W(110) (clean surface), reaction Hf(NMe2)4 → C8H23HfN4* + H* (by C-H scission; Hf(NMe2)4 = tetrakis(dimethylamido)hafnium) at a full inhibitor layer of hexamethyldisilazane (bound by SiMe3(NHSiMe3) → Si2C6H18N* + ½ H2; 2.0 per nm²), less one molecule per cell,, at a gas pressure of 10 Pa, in a 1.48 nm² simulation cell | transition-state theory on rev-vdW-DF2//r2SCAN+rVV10 (remark: not checked against measurements; assumes that the H is carried off; other bonds change too; with estimated vibrations) | lg(r_net / s⁻¹) per site, competing pathways excluded, T = 150 °C 3.7 | lg(r_net / s⁻¹) per site, competing pathways excluded, T = 250 °C 1.9 | lg(r_net / s⁻¹) per site, competing pathways excluded, T = 350 °C 0.5
In-Zn-O in the amorphous phase (In:Zn at. ratio 1:3), O atom (bonded to 4 Zn; 3.02 Å from the defect) at an O vacancy holding one H (charge -1; as H on metal; the missing O was bonded to 1 In and 3 Zn; nearest metals In at 1.4 Å, Zn at 1.8 Å, Zn at 2.1 Å, Zn at 2.7 Å and Zn at 3.3 Å) | DFT-r2SCAN (remark: not checked against measurements; a learned potential made the glass; it may ionize in a larger cell; metals trap two of the electrons, and in HSE06 such forms are almost never as stable as charge +1; without the cell's charged background, about 0.2 eV higher per unit of positive charge; with the core hole its sign may differ) | ΔE_B(O 1s, initial state) with respect to the pristine-film O average -0.42 eV | initial-state chemical shift of the O 1s XPS binding energy from the same atom's defect-free value 0.12 eV
Mo3Al8 (space group C2/m), substitutional Al on the Mo sublattice paired with a single Mo vacancy, β = 101° | DFT-r2SCAN (remark: this method missed its lab check on diffusion in compounds; a lower path may exist; uses lower magnetic states in which it wasn't relaxed) | migration barrier along the a axis 5.65 eV | diffusion activation energy Q along the a axis, defect formation plus migration, stoichiometric composition at 300 °C 9.35 eV | activation energy for a-axis migration, measured from the lowest-lying metastable configuration on the path 5.07 eV | migration barrier along b 4.07 eV | Q_b (formation plus migration), stoichiometric composition at 300 °C 7.77 eV | b-direction migration barrier E_m (reference: lowest metastable intermediate on the path) 3.35 eV
elementary step *MoH → *Mo + *H on the Si-terminated (110) surface of Mo5Si3 | harmonic transition-state theory on r2SCAN+rVV10//rev-vdW-DF2 (remark: the same calculation in rev-vdW-DF2 missed its lab check on barriers; the saddle has no imaginary mode on a rigid slab; DFT didn't follow the whole path) | log10 of the forward rate constant in s⁻¹ at 200 °C 12.1 | log10 of the forward rate constant in s⁻¹ at 300 °C 12.3 | log10 of the forward rate constant in s⁻¹ at 400 °C 12.5
gaseous GeI, name: iodogermylidyne radical | ωB97M-V//ωB97X-D3(BJ) (remark: not checked against measurements) | IP_vert 7.27 eV | AIE 7.20 eV | AEA 1.46 eV
amorphous SiO2 with 4.1×10¹⁴ OH/cm², reaction O-H* + MoCl5 → O-MoCl4* + HCl at a full inhibitor layer of (dimethylamino)trimethylsilane (bound by SiMe3(NMe2) + H* → SiC3H9* + C2H7N; 2.8 per nm²), at a gas pressure of 10 Pa, in a 1.45 nm² simulation cell | transition-state theory on optB88-vdW//r2SCAN+rVV10 (remark: not checked against measurements; an unconfirmed saddle; one patch of a glass that a learned potential made; the slab has a lower form; with estimated vibrations) | log10 of the forward rate constant from the adsorbed state (s⁻¹) at 400 °C -4.9
TaSi2 (tantalum disilicide) (space group P6222), Ni atom occupying a Si lattice site (Ni_{Si}) | RPBE (remark: not checked against measurements) | formation energy relative to the most stable Ni site in the extreme Ta-rich limit, where a native defect has zero formation energy 0.00 eV | formation energy relative to the most stable Ni site in the extreme Si-rich limit, where a native defect has zero formation energy 2.02 eV | formation energy relative to the most stable Ni site, at the midpoint of the chemical potential range 0.00 eV
elementary step CH3C(O)CHC(CH2)O* + O* → CH2C(O)CHC(CH2)O* + OH* on Rh(211) | RPBE//rev-vdW-DF2 (remark: not checked against measurements) | reaction energy for separately adsorbed reactants and products 0.04 eV
elementary step CO2* → CO* + O* on the Ru/Si-terminated (110) surface of RuSi in the CsCl structure type | optB88-vdW//rev-vdW-DF2 (remark: the same calculation in rev-vdW-DF2 missed its lab check) | barrier height from the adsorbed reactant to the transition state 0.31 eV | transition-state level on the energy profile, with the gas-phase reactant as zero 0.09 eV
lanthanum and tantalum co-doped HfO2, monoclinic P21/c polymorph, 6.25% and 6.25% of cation sites respectively, coherent with the (001) plane of the polar phase at -2% biaxial strain, in its own most stable orientation, one SQS supercell (Hf28La2Ta2O64) | DFT (LDA) (remark: not checked against measurements) | direction-averaged clamped-strain static permittivity 18.0 | static permittivity normal to the film at fixed strain, with its long axis along the film's normal and its twofold axis in the film's plane 15.2 | average high-frequency dielectric constant ε_∞ 5.10 | lowest eigenvalue of the clamped static dielectric tensor 15.0 | ε_2^S (static, ε_1^S ≤ ε_2^S ≤ ε_3^S, principal values) 18.8 | maximum principal value of the clamped static dielectric tensor (constant strain) 20.2
a single F adatom on Mo(110) | RPBE (remark: not checked against measurements) | atomic adsorption energy with respect to the isolated atom (negative means binding) -4.654 eV
gas-phase dissociation HfCp2Br2⁻ → HfCp2Br + Br⁻ | ωB97M-V//ωB97X-D3(BJ) (remark: not checked against measurements) | energy change on dissociation at 0 K 1.50 eV